Computed values

[DFT (r2SCAN)] PdPtAl4 [P4/mmm]: density = 6.61 g/cm³, energy above competing phases = 25 meV/atom, cohesive energy = 4.82 eV/atom, states at Fermi level = 0.37 per eV per atom